* Cu3Ag (space group No. 139), using the Cu3In cell parameters: r2SCAN+SOC N(E) within ~0.2 eV of E_F 0.311 states/eV per atom
* RuNiPt6 (space group No. 139): rSCAN (remark: doubtful: it includes the strain energy of another functional's geometry) formation energy per atom 0.00 eV atom⁻¹